According to DFT (r2SCAN), cubic O9 Sn3 W2 [P2_13, no. 198] has a B0 of 7 GPa.
According to DFT (r2SCAN), monoclinic Al2 Be1 Hf1 N4 [Pc, no. 7] has a B0 of 181 GPa.
According to DFT (r2SCAN), monoclinic C5 Mo3 V3 [Cm, no. 8] has a B0 of 252 GPa.
According to DFT (r2SCAN), Hf2BN [R-3m] has a B0 of 222 GPa.
According to r2SCAN+U, trigonal Ag4 Ni1 O6 Pb1 [P312, no. 149] has a B0 of 119 GPa.
At the DFT (r2SCAN) level, trigonal Al2 I4 La3 [P-3m1, no. 164] shows a B0 of 18 GPa.
According to DFT (r2SCAN), VMn2Co3Ge3 [Ima2] has a B0 of 135 GPa.
According to DFT (r2SCAN), tetragonal manganese monoxide (MnO) [I-4m2, no. 119] has a B0 of 120 GPa. Experimentally, MnO (Fm-3m) has a bulk modulus of 149 GPa (300 K, adiabatic, isotropic average).
At the DFT (r2SCAN) level, cubic O7 Pd2 Y2 [Fd-3m, no. 227] shows a B0 of 200 GPa.
At the r2SCAN+U level, orthorhombic Mn1 O4 Pd1 [P2_12_12, no. 18] shows a B0 of 220 GPa.
At the DFT (r2SCAN) level, tetragonal Ag2 Cd1 Ge1 S4 [P-42m, no. 111] shows a B0 of 61 GPa.
At the r2SCAN+rVV10 level, orthorhombic Ag1 Cs2 Sb1 Te4 [Fddd, no. 70] shows a B0 of 12 GPa.
At the DFT (r2SCAN) level, orthorhombic aluminum monosulfide (AlS) [Imm2, no. 44] shows a B0 of 35 GPa.
At the DFT (r2SCAN) level, hexagonal Li3 O2 [P6_3/mmc, no. 194] shows a B0 of 80 GPa.
At the DFT (r2SCAN) level, hexagonal C3 Mo4 N3 Ta2 [P-62m, no. 189] shows a B0 of 361 GPa.
According to DFT (r2SCAN), rhombohedral Be2 C4 Mo1 Nb2 [R-3m, no. 166] has a B0 of 287 GPa.